We ran DFT-HSE06 on aluminum substituting for indium near the interface of amorphous Al2O3 on amorphous In3GaZn2O8 (at a depth of 2.3 Å in amorphous In3GaZn2O8 from interface 1, 5-fold coordinated by O) (remark: one site in one model; a metastable level; the glass itself may hold the carrier; this method missed its lab check) and found that its transition level above valence band of amorphous In3GaZn2O8 (+1/0) is 0.89 eV, its transition level below conduction band of amorphous In3GaZn2O8 (+1/0) is 1.38 eV, its transition level above valence band of amorphous Al2O3 (+1/0) is 0.73 eV and its transition level below conduction band of amorphous Al2O3 (+1/0) is 4.71 eV. When O interstitial near the amorphous HfO2/amorphous In3GaZn2O8 interface (within the a-In3GaZn2O8 film, 4.3 Å away from interface no. 2, (2 In, 2 Zn)-coordinated at net charge +2, (3 In, 1 Zn)-coordinated at net charge -2) is calculated with DFT-r2SCAN (remark: one site in one model; the glass itself may hold the carrier; includes a wider rearrangement of the stack; the defect moves or rebonds away from this site; not converged with the cell's size; the same calculation in HSE06 missed its lab check), the transition level above valence band of amorphous In3GaZn2O8 (+1/-2) is 0.43 eV.